Calculated properties

Ti replacing W in 2H-tungsten diselenide in #194 (net spin 0 μB at charge 0 and 1 μB at charge -1) was studied in r2SCAN (remark: the spin is unsure), where its mass-weighted atomic displacement between the relaxed 0 and -1 charge states equals 0.39 amu^½ Å and its largest atomic displacement between the 0 and -1 charge states equals 0.01 Å. O on a lattice site in silicon-I (net spin 0 μB at charge 0 and 1 μB at charge -1) was studied in r2SCAN (remark: it has rearranged away from the named sites), where its mass-weighted atomic displacement between the relaxed 0 and -1 charge states equals 1.75 amu^½ Å and its largest atomic displacement between the 0 and -1 charge states equals 0.13 Å. Within DD-r2SCAN, a pair made of W replacing Hf and interstitial H in monoclinic hafnium oxide in #14 (net spin 2 μB at charge -1 and 1 μB at charge -2, in a metastable form at charge -2) is found to have a mass-weighted atomic displacement between the relaxed -1 and -2 charge states of 3.93 amu^½ Å and a largest atomic displacement between the -1 and -2 charge states of 0.38 Å. Within HISS, Ni replacing Si in sinoite (disilicon dinitride oxide) (net spin 4 μB at charge 0 and 3 μB at charge -1) (remark: the spin is unsure) is found to have a mass-weighted atomic displacement between the relaxed 0 and -1 charge states of 1.27 amu^½ Å and a largest atomic displacement between the 0 and -1 charge states of 0.09 Å. Al replacing C in 4H-silicon carbide (on the quasi-cubic site of C, net spin 1 μB at charge +2 and 2 μB at charge +1, in a metastable form at charge +1) was studied in DD-r2SCAN (remark: the same atoms are lower as another defect; the spin is unsure), where its mass-weighted atomic displacement between the relaxed +2 and +1 charge states equals 4.04 amu^½ Å and its largest atomic displacement between the +2 and +1 charge states equals 0.54 Å. Zn on Al's site next to interstitial H in α-Al2O3 in R-3c (net spin 1 μB at charge +1 and 0 μB at charge 0) was studied in r2SCAN, where its mass-weighted atomic displacement between the relaxed +1 and 0 charge states equals 1.39 amu^½ Å and its largest atomic displacement between the +1 and 0 charge states equals 0.14 Å. Within HSE06, a S vacancy in 2H-molybdenum disulfide in #194 (net spin 0 μB at charge 0 and 1 μB at charge -1) (remark: may be a broken-symmetry spin state) is found to have a mass-weighted atomic displacement between the relaxed 0 and -1 charge states of 1.31 amu^½ Å and a largest atomic displacement between the 0 and -1 charge states of 0.07 Å. Within HSE06, Li on Ga's site next to a vacancy of O in beta-Ga2O3 in C2/m (on the Ga site with 6 O neighbours at a mean 2.00 Å and the O site with 3 Ga neighbours at a mean 1.87 Å, net spin 1 μB at charge -1 and 0 μB at charge -2, in a metastable form at charge -1) (remark: one charge is never the lowest (negative U)) is found to have a mass-weighted atomic displacement between the relaxed -1 and -2 charge states of 3.28 amu^½ Å and a largest atomic displacement between the -1 and -2 charge states of 0.24 Å. Vanadium replacing La in hexagonal lanthanum oxide (net spin 1 μB at charge +3 and 0 μB at charge +2) was studied in DD-r2SCAN, where its mass-weighted atomic displacement between the relaxed +3 and +2 charge states equals 3.62 amu^½ Å and its largest atomic displacement between the +3 and +2 charge states equals 0.24 Å. A pair made of C replacing O and interstitial Cu in quartz (silica) in #154 (net spin 1 μB at charge +2 and 2 μB at charge +1) was studied in HISS (remark: may be a broken-symmetry spin state; the spin is unsure), where its mass-weighted atomic displacement between the relaxed +2 and +1 charge states equals 6.96 amu^½ Å and its largest atomic displacement between the +2 and +1 charge states equals 0.77 Å. Within DD-r2SCAN, N on O's site in cubic Sc2O3 in Ia-3 (net spin 2 μB at charge +3 and 1 μB at charge +2) (remark: one charge is never the lowest (negative U)) is found to have a mass-weighted atomic displacement between the relaxed +3 and +2 charge states of 1.86 amu^½ Å and a largest atomic displacement between the +3 and +2 charge states of 0.16 Å. Within HSE06, Sr replacing Al in wurtzite aluminum nitride in #186 (net spin 3 μB at charge +2 and 2 μB at charge +1, in a metastable form at charge +1) (remark: the spin is unsure) is found to have a mass-weighted atomic displacement between the relaxed +2 and +1 charge states of 1.91 amu^½ Å and a largest atomic displacement between the +2 and +1 charge states of 0.16 Å. O replacing Sb in zinc blende gallium antimonide in #216 (net spin 1 μB at charge 0 and 0 μB at charge -1, in a metastable form at charge -1) was studied in DD-r2SCAN (remark: one charge is never the lowest (negative U)), where its mass-weighted atomic displacement between the relaxed 0 and -1 charge states equals 4.64 amu^½ Å and its largest atomic displacement between the 0 and -1 charge states equals 0.46 Å. Cu replacing Ti in anatase titanium dioxide in #141 (net spin 3 μB at charge 0 and 2 μB at charge -1) was studied in DD-r2SCAN (remark: the same atoms are lower as another defect), where its mass-weighted atomic displacement between the relaxed 0 and -1 charge states equals 2.44 amu^½ Å and its largest atomic displacement between the 0 and -1 charge states equals 0.20 Å. As on Ga's site near the interface of HfO2 on GaAs(110) (7.1 Å into the GaAs from interface 2, the lower (110) face of GaAs against HfO2, at a site bonded to 4 As) was studied in HSE06 (remark: one site in one model; one charge is only metastable; this method missed its lab check; includes rebonding), where its ΔQ between the relaxed geometries of charge states 0 and -2 equals 13.1 amu^½ Å. N_O point defect close to the interface of amorphous HfO2 on amorphous InGaZn4O7 (5.5 Å into the amorphous HfO2 from interface 2, at a site bonded to 4 Hf) was studied in HSE06 (remark: one site in one model; one charge is only metastable; includes a wider rearrangement of the stack; not converged with the cell's size; this method missed its lab check; includes rebonding), where its ΔQ between the relaxed geometries of charge states +1 and 0 equals 29.7 amu^½ Å. A pair made of B replacing Ga and Li replacing Ga in wurtzite gallium nitride in #186 (net spin 1 μB at charge +1 and 0 μB at charge 0, in a metastable form at charge 0) was studied in DD-r2SCAN (remark: the same atoms are lower as another defect), where its mass-weighted atomic displacement between the relaxed +1 and 0 charge states equals 4.19 amu^½ Å and its largest atomic displacement between the +1 and 0 charge states equals 0.46 Å. interstitial In near the interface of amorphous HfO2 on amorphous In3GaZn2O8 (0.7 Å into the amorphous In3GaZn2O8 from interface 1, bonded to 5 O at charge +3, bonded to 1 Hf + 3 O + 1 Zn at charge +1) was studied in HSE06 (remark: one site in one model; one charge is only metastable; the glass itself may hold the carrier; this method missed its lab check; includes rebonding), where its ΔQ between the relaxed geometries of charge states +3 and +1 equals 18.1 amu^½ Å. a silicon vacancy (V_Si) in the vicinity of the Si(001)-HfO2 interface (1.6 Å into the Si from interface 2, the lower (001) face of Si against HfO2, at a site bonded to 4 Si) was studied in HSE06 (remark: one site in one model; the defect moves or rebonds away from this site; includes a wider rearrangement of the stack; not converged with the cell's size; a charge may be bound only by the small cell; this method missed its lab check; includes rebonding), where its ΔQ between the relaxed geometries of charge states +1 and -1 equals 28.1 amu^½ Å. C on O's site in MgO in Fm-3m (net spin 0 μB at charge +6 and 1 μB at charge +5) was studied in r2SCAN (remark: it has rearranged away from the named sites; one charge is never the lowest (negative U); an unsure charge correction; one charge would lose its carrier to a band), where its mass-weighted atomic displacement between the relaxed +6 and +5 charge states equals 1.91 amu^½ Å and its largest atomic displacement between the +6 and +5 charge states equals 0.20 Å. Within HSE06, an oxygen–zirconium divacancy in ordered Hf0.5Zr0.5O2 in #7 (on the O site with 1 Hf + 2 Zr neighbours at a mean 2.11 Å, net spin 1 μB at charge -1 and 0 μB at charge -2) (remark: one charge is never the lowest (negative U)) is found to have a mass-weighted atomic displacement between the relaxed -1 and -2 charge states of 3.49 amu^½ Å and a largest atomic displacement between the -1 and -2 charge states of 0.32 Å. Vanadium replacing Ti in tetragonal strontium titanate in #140 (net spin 1 μB at charge 0 and 2 μB at charge -1) was studied in HSE06 (remark: depends on the cell's size; may include a distortion of the host itself), where its mass-weighted atomic displacement between the relaxed 0 and -1 charge states equals 2.14 amu^½ Å and its largest atomic displacement between the 0 and -1 charge states equals 0.19 Å. oxygen interstitial near the heterointerface of an amorphous HfO2 film on amorphous In2O3 (3.4 Å into the amorphous HfO2 from interface 2, bonded to 3 Hf + 1 O at charge 0, bonded to 3 Hf at charge -2) was studied in HSE06 (remark: one site in one model; one charge is only metastable; its depth differs with its charge; this method missed its lab check; includes rebonding), where its ΔQ between the relaxed geometries of charge states 0 and -2 equals 13.1 amu^½ Å. Mn replacing Sn in rutile tin dioxide (net spin 3 μB at charge 0 and 4 μB at charge -1) was studied in r2SCAN (remark: one charge would lose its carrier to a band), where its mass-weighted atomic displacement between the relaxed 0 and -1 charge states equals 1.64 amu^½ Å and its largest atomic displacement between the 0 and -1 charge states equals 0.16 Å.